## CuAl [P4/mmm]
DFT (r2SCAN) results
Cu 3d PDOS per atom integrated over occupied states: 9.7
centre of gravity of the occupied Cu 3d states with respect to the Fermi energy: -4.62 eV
Al 3p PDOS per atom integrated over occupied states: 2.5
centre of gravity of the occupied Al 3p states with respect to the Fermi energy: -4.97 eV

## LiAcNH [P4/nmm]
DFT (r2SCAN) results
H 1s PDOS per atom integrated over occupied states: 1.4
normalized first moment of the occupied H 1s projected density of states about the VBM: -3.72 eV

## FrK2As [Fm-3m]
r²SCAN+rVV10 results
K 3p PDOS per atom integrated over occupied states: 6.0
normalized first moment of the occupied K 3p projected density of states about the VBM: -15.02 eV
As 4s PDOS per atom integrated over occupied states: 1.8
normalized first moment of the occupied As 4s projected density of states about the VBM: -8.37 eV
As 4p PDOS per atom integrated over occupied states: 4.8
normalized first moment of the occupied As 4p projected density of states about the VBM: -0.38 eV

## Ag3In2Ga5 [C2/c]
DFT (r2SCAN) results
Ag 4d PDOS per atom integrated over occupied states: 9.7
centre of gravity of the occupied Ag 4d states with respect to the Fermi energy: -5.40 eV
In 5s PDOS per atom integrated over occupied states: 1.3
centre of gravity of the occupied In 5s states with respect to the Fermi energy: -4.44 eV
In 5p PDOS per atom integrated over occupied states: 1.7
centre of gravity of the occupied In 5p states with respect to the Fermi energy: -3.64 eV

## Ba2ZnSi [P21/m]
DFT (r2SCAN) results
Ba 5p PDOS per atom integrated over occupied states: 6.0
centre of gravity of the occupied Ba 5p states with respect to the Fermi energy: -14.20 eV
Zn 3d PDOS per atom integrated over occupied states: 10
centre of gravity of the occupied Zn 3d states with respect to the Fermi energy: -7.32 eV
Si 3p PDOS per atom integrated over occupied states: 4.3
centre of gravity of the occupied Si 3p states with respect to the Fermi energy: -1.55 eV

## RbHgBrF2 [P21/m]
r²SCAN+rVV10 results
Rb 4p PDOS per atom integrated over occupied states: 6.0
normalized first moment of the occupied Rb 4p projected density of states about the VBM: -8.00 eV
Hg 5d PDOS per atom integrated over occupied states: 9.9
normalized first moment of the occupied Hg 5d projected density of states about the VBM: -4.45 eV
Br 4p PDOS per atom integrated over occupied states: 5.5
normalized first moment of the occupied Br 4p projected density of states about the VBM: -1.02 eV

## Ti6BiSb [Amm2]
DFT (r2SCAN) results
Ti 3d PDOS per atom integrated over occupied states: 3.0
centre of gravity of the occupied Ti 3d states with respect to the Fermi energy: -1.32 eV
Bi 6s PDOS per atom integrated over occupied states: 1.6
centre of gravity of the occupied Bi 6s states with respect to the Fermi energy: -12.32 eV
Bi 6p PDOS per atom integrated over occupied states: 3.8
centre of gravity of the occupied Bi 6p states with respect to the Fermi energy: -4.09 eV

## Cu8Ge2Si [Immm]
DFT (r2SCAN) results
Cu 3d PDOS per atom integrated over occupied states: 9.7
centre of gravity of the occupied Cu 3d states with respect to the Fermi energy: -3.62 eV
Ge 4s PDOS per atom integrated over occupied states: 1.5
centre of gravity of the occupied Ge 4s states with respect to the Fermi energy: -9.59 eV
Ge 4p PDOS per atom integrated over occupied states: 3.6
centre of gravity of the occupied Ge 4p states with respect to the Fermi energy: -4.26 eV